DFT results

crystal  symmetry  system  theory  result  expt.
Pb$_2$Zr$_2$N$_3$F$_3$  Pmmm, No. 47  -  DFT (PBE)  density 7.493 g/cm³; mean distance to the nearest neighbour 2.284 Å; lattice constant a 4.134 Å; lattice constant b 4.254 Å; lattice constant c 8.768 Å; mean distance from the F site to its first shell of neighbours 2.509 Å  -
AlGaN$_2$  P-6m2, No. 187  -  PBE+D3(BJ)  density 3.429 g/cm³; mean distance to the nearest neighbour 1.824 Å; lattice constant a 3.160 Å; mean distance from the Ga site to its 3 nearest neighbours 1.824 Å  -
NaSbN2  R-3m  -  DFT (PBEsol)  density 5.703 g/cm³; mean distance to the nearest neighbour 2.250 Å; lattice constant a 3.176 Å; lattice constant c 17.27 Å; mean distance from the Sb site to its 6 nearest neighbours 2.156 Å  -
LuAuSSe  I4$_1$md, No. 109  -  DFT (r2SCAN)  density 8.883 g/cm³; mean distance to the nearest neighbour 2.696 Å; lattice constant a 5.391 Å; lattice constant c 12.43 Å; mean distance from the Au site to its 5 nearest neighbours 2.837 Å  -
HfGeSiSe$_6$  P2, No. 3  -  DFT (PBE)  density 3.627 g/cm³; mean distance to the nearest neighbour 2.359 Å; lattice constant a 6.939 Å; lattice constant b 7.868 Å; lattice constant c 7.131 Å; β of the conventional cell 117.7 °  -
NbW$_3$CN$_3$  P3m1, No. 156  -  DFT (PBEsol)  density 14.05 g/cm³; mean distance to the nearest neighbour 2.177 Å; lattice constant a 2.891 Å; lattice constant c 11.41 Å; mean distance from the Nb site to its 6 nearest neighbours 2.247 Å  -
zinc-blende InP  -  biaxial ε$_∥$ = -1%, (001) plane  DFT (PBE)  density 4.607 g/cm³; mean distance to the nearest neighbour 2.575 Å; shortest distance from P to its first shell of neighbours 2.575 Å; longest distance from P to its first shell of neighbours 2.575 Å; strain normal to the (001) plane 1.047 %  unstrained InP (F-43m): density 4.787 g/cm³ (300 K)
CuScOS  R3m, No. 160  -  DFT (PBEsol)  density 4.517 g/cm³; mean distance to the nearest neighbour 2.124 Å; lattice constant a 3.665 Å; lattice constant c 14.85 Å; mean distance from the Sc site to its 3 nearest neighbours 2.118 Å  -
Al2O2Se  I4/mmm  -  DFT-LDA  density 4.557 g/cm³; mean distance to the nearest neighbour 2.111 Å; lattice constant a 3.401 Å; lattice constant c 10.39 Å; mean distance from the Al site to its 4 nearest neighbours 1.893 Å  -
SrTe$_2$  I4/mcm, No. 140  -  DFT (PBEsol)  density 5.671 g/cm³; mean distance to the nearest neighbour 2.998 Å; lattice constant a 6.923 Å; lattice constant c 8.378 Å; mean distance from the Te site to its first shell of neighbours 2.804 Å  -
CaAu$_2$Si$_2$  I4/mmm, No. 139  -  DFT (PBEsol)  density 8.790 g/cm³; mean distance to the nearest neighbour 2.591 Å; lattice constant a 4.308 Å; lattice constant c 9.979 Å; mean distance from the Au site to its 4 nearest neighbours 2.536 Å  a = 4.32, c = 10.02 Å (ThCr2Si2 type, single crystal, X-ray diffraction)
HfAl  P-6m2, No. 187  -  DFT (PBE)  density 8.664 g/cm³; mean distance to the nearest neighbour 3.001 Å; lattice constant a 3.062 Å; lattice constant c 4.850 Å; mean distance from the Al site to its 12 nearest neighbours 3.032 Å  HfAl (Cmcm): density 9.042 g/cm³ (X-ray)
diamond cubic Si  Fd-3m  -  DFT (PBEsol)  density 2.324 g/cm³; mean distance to the nearest neighbour 2.354 Å; lattice constant a 5.435 Å; shortest distance from Si to another atom 2.354 Å  density 2328 kg/m³ (diamond, 298 K), a = 5.43 Å (298 K)
AgBeSb  P6$_3$mc, No. 186  -  DFT (PBEsol)  density 6.896 g/cm³; mean distance to the nearest neighbour 2.461 Å; lattice constant a 4.359 Å; lattice constant c 6.984 Å; mean distance from the Ag site to its 14 nearest neighbours 3.294 Å  -
Mn$_2$AlGa$_2$  Cmmm, No. 65  -  DFT (PBE)  density 6.352 g/cm³; mean distance to the nearest neighbour 2.601 Å; lattice constant c 2.752 Å; mean distance from the Ga site to its 2 nearest neighbours 2.531 Å  -
cubic Cs$_2$ZrI$_6$  -  biaxial ε$_∥$ = -1.6%, (001) plane  DFT (PBEsol)  density 4.936 g/cm³; mean distance to the nearest neighbour 3.101 Å; shortest distance from I to its first shell of neighbours 2.837 Å; longest distance from I to its first shell of neighbours 2.855 Å; strain normal to the (001) plane 1.574 %  -
Hf$_4$CN$_2$  Cccm, No. 66  -  DFT (PBEsol)  density 13.49 g/cm³; mean distance to the nearest neighbour 2.220 Å; lattice constant a 6.389 Å; lattice constant b 9.092 Å; lattice constant c 6.391 Å  -
Sr2AlSbO6  Fm-3m  +0.75% uniaxial strain along [110]  DFT (PBE)  density 5.722 g/cm³; mean distance to the nearest neighbour 2.109 Å; shortest distance from O to its first shell of neighbours 1.924 Å; longest distance from O to its first shell of neighbours 2.000 Å; mean transverse strain -0.162 %  -
Ba$_3$ZrSn$_2$O$_9$  Cmmm, No. 65  -  DFT (r2SCAN)  density 6.806 g/cm³; mean distance to the nearest neighbour 2.239 Å; lattice constant a 5.872 Å; lattice constant b 17.62 Å; lattice constant c 4.173 Å; mean distance from the Sn site to its 5 nearest neighbours 2.071 Å  -
In$_3$Ga$_2$N$_2$As$_3$  R3m, No. 160  -  DFT (PBE)  density 5.626 g/cm³; mean distance to the nearest neighbour 2.301 Å; lattice constant a 3.911 Å; lattice constant c 49.24 Å; mean distance from the N site to its 4 nearest neighbours 2.258 Å  -
wurtzite AlSb  -  -  DFT (PBEsol)  density 4.211 g/cm³; mean distance to the nearest neighbour 2.668 Å; lattice constant a 4.349 Å; lattice constant c 7.160 Å; mean distance from the Sb site to its 4 nearest neighbours 2.671 Å  AlSb (F-43m): density 4218 kg/m³, or 4.218 g/cm³ (298 K)
Ga$_2$B$_3$As$_5$  R3m, No. 160  -  DFT (r2SCAN)  density 5.288 g/cm³; mean distance to the nearest neighbour 2.146 Å; lattice constant a 3.628 Å; lattice constant c 45.18 Å; mean distance from the B site to its 4 nearest neighbours 2.163 Å  -
BaSrZrHfO$_6$  F-43m, No. 216  -  DFT (PBEsol)  density 6.910 g/cm³; mean distance to the nearest neighbour 2.236 Å; lattice constant a 8.280 Å; mean distance from the Hf site to its 6 nearest neighbours 2.060 Å  -
Pb$_2$ZrSnO$_6$  P4mm, No. 99  -  DFT (PBEsol)  density 8.493 g/cm³; mean distance to the nearest neighbour 2.141 Å; lattice constant a 4.121 Å; lattice constant c 8.294 Å; mean distance from the Sn site to its first shell of neighbours 1.988 Å  -
Y2Re4GaGeC2  Amm2  -  DFT (PBEsol)  density 11.43 g/cm³; mean distance to the nearest neighbour 2.207 Å; lattice constant a 7.517 Å; lattice constant b 3.931 Å; lattice constant c 10.71 Å; mean distance from the Ga site to its 6 nearest neighbours 2.527 Å  -
SrGeS3  R3m  -  DFT (PBEsol)  density 3.973 g/cm³; mean distance to the nearest neighbour 2.669 Å; lattice constant a 3.860 Å; lattice constant c 24.92 Å; mean distance from the Ge site to its 6 nearest neighbours 2.607 Å  -
BaSrPd$_4$P$_4$  C2/m, No. 12  -  DFT (PBE)  density 6.922 g/cm³; mean distance to the nearest neighbour 2.564 Å; lattice constant a 10.75 Å; lattice constant b 4.333 Å; lattice constant c 8.713 Å; β of the conventional cell 113.7 °  -
MgIn2O4  Imma  -  DFT (PBEsol)  density 6.005 g/cm³; mean distance to the nearest neighbour 2.092 Å; lattice constant a 6.242 Å; lattice constant b 6.362 Å; lattice constant c 8.855 Å; mean distance from the In site to its first shell of neighbours 2.131 Å  -
IrCoCuAl  F-43m  -  DFT (PBEsol)  density 11.59 g/cm³; mean distance to the nearest neighbour 2.515 Å; lattice constant a 5.807 Å; mean distance from the Ir site to its 8 nearest neighbours 2.515 Å  -
beta-SiC  -  biaxial ε$_∥$ = -3%, (110) plane  DFT (PBEsol)  density 3.380 g/cm³; mean distance to the nearest neighbour 1.844 Å; shortest distance from C to its first shell of neighbours 1.844 Å; longest distance from C to its first shell of neighbours 1.871 Å; strain normal to the (110) plane 1.107 %  unstrained SiC (β, F-43m): density 3.22 g/cm³ (X-ray density)
SmS  Fm-3m  -1% uniaxial strain along [110]  DFT (PBEsol)  density 6.615 g/cm³; mean distance to the nearest neighbour 2.837 Å; shortest distance from Sm to its first shell of neighbours 2.837 Å; longest distance from Sm to its first shell of neighbours 2.845 Å; mean transverse strain 0.265 %  unstrained SmS (Fm-3m): density 5.69 g/cm³
Li$_2$PbO$_2$  C2/c, No. 15  -  DFT (r2SCAN)  density 5.886 g/cm³; mean distance to the nearest neighbour 1.909 Å; lattice constant a 7.178 Å; lattice constant b 8.848 Å; lattice constant c 5.684 Å; β of the conventional cell 127.7 °  -